Task: estimate the r²SCAN result for hexagonal ZrAuAl (P63/mmc, no. 194) (ε_[11-20] = +3%, uniaxial).
Answer: cell length a 4.485 Å, lattice constant c 6.287 Å, mass per unit volume 9.452 g/cm3, mean NN distance 2.724 Å, minimum distance from Au to its nearest neighbors 2.580 Å and longest Au–neighbour distance in the first coordination sphere 2.616 Å

Task: estimate the r²SCAN result for hexagonal magnesium nitride (P63/mmc, no. 194).
Answer: cell length a 3.458 Å, lattice constant c 12.08 Å, mass per unit volume 2.679 g/cm3 and mean NN distance 2.066 Å
In experiments on Mg3N2 (Ia-3), the density is 2.71 g/cm³ (specific gravity).

Q: What does r²SCAN give for rhombohedral In6GaAlP8 (R3m, no. 160)?
A: The cell length a is 4.097 Å, the lattice constant c is 80.49 Å, the mass per unit volume is 4.399 g/cm3 and the mean NN distance is 2.480 Å.

Task: estimate the r²SCAN result for tetragonal RuRh4Ti5 (P4/mmm, no. 123).
Answer: cell length a 3.130 Å, lattice constant c 14.98 Å, mass per unit volume 8.512 g/cm3 and mean NN distance 2.667 Å

Q: What does HSE give for InAl3As4 (Amm2)?
A: The cell length a is 4.092 Å, the cell length b is 8.185 Å, the lattice constant c is 11.57 Å, the mass per unit volume is 4.248 g/cm3, the mean NN distance is 2.478 Å and the average bond length from Al to its 4 closest atoms is 2.477 Å.

Q: What does r²SCAN+D3(BJ) give for trigonal ZrSnPt3Se10 (P3m1, no. 156)?
A: The cell length a is 3.755 Å, the lattice constant c is 28.04 Å, the mass per unit volume is 7.689 g/cm3, the mean NN distance is 2.586 Å, the minimum distance from Sn to its nearest neighbors is 2.690 Å and the longest Sn–neighbour distance in the first coordination sphere is 2.696 Å.

Task: estimate the HSE result for tetragonal lithium peroxide (P42/mnm, no. 136) (P = 5 GPa).
Answer: cell length a 4.543 Å, lattice constant c 3.447 Å, mass per unit volume 2.142 g/cm3, mean NN distance 1.679 Å, minimum distance from O to its nearest neighbors 1.486 Å and longest O–neighbour distance in the first coordination sphere 1.486 Å
Experiment gives LiO (hexagonal, P63/mmc) at ambient pressure a density of 2.363 g/cm³.

Task: estimate the HSE06+D3 result for trigonal arsenic selenide (P-3m1, no. 164) (P = 4 GPa).
Answer: cell length a 3.671 Å, lattice constant c 9.108 Å, mass per unit volume 6.041 g/cm3, mean NN distance 2.601 Å, minimum distance from Se to its nearest neighbors 2.569 Å and longest Se–neighbour distance in the first coordination sphere 2.730 Å
When As2Se3 (monoclinic, P21/c) at ambient pressure is measured, the density is 4.85 g/cm³ (single crystal, 293 K).